Computed values

compound, system, functional, remark, result
bare MgO(100), "F atom (bonded to W; one of 2 alike) of intact adsorbed WF6, coverage 0.71 per nm²", r2SCAN on r2SCAN+rVV10 geometries, "a bond of the surface opens; less sure, as electrons probably drifted into a level that the hole pulls down", "Bader charge of F (with the core hole, counting its charge) 0.06 e; adsorbate's gain of Bader electrons with the core hole (which overstates the charge transfer) 0.44"
α-quartz SiO2(0001) with 9.7 F per nm², surface F atom (bonded to Si; level with the surface's top heavy atom; one of 7 alike), r2SCAN on r2SCAN+rVV10 geometries, -, "Bader charge of F (ground state) -0.82 e; Bader charge of F (with the core hole, counting its charge) 0.02 e"
pristine Ir(111), "F atom (bonded to Ir of the surface; one of 3 alike) of reacted ClF3 (split into Cl (on Ir) and 3 × F (on Ir)), coverage 0.98 per nm²", r2SCAN on r2SCAN+rVV10 geometries, other products may be lower, "Bader charge of F (ground state) -0.58 e; Bader charge of F (with the core hole, counting its charge) 0.01 e; adsorbate's gain of Bader electrons with the core hole (which overstates the charge transfer) 0.49"
amorphous Al2O3 with 7.2 OH per nm², "F atom (bonded to Cl, and to Al of the surface) of intact adsorbed ClF3, coverage 0.90 per nm²", r2SCAN on r2SCAN+rVV10 geometries, "one small patch, and a learned potential made the glass; the surface is metastable, as it has a lower form; at best metastable, as a reacted form is lower", "Bader charge of F (ground state) -0.64 e; Bader charge of F (with the core hole, counting its charge) -0.01 e; adsorbate's gain of Bader electrons with the core hole (which overstates the charge transfer) 0.19"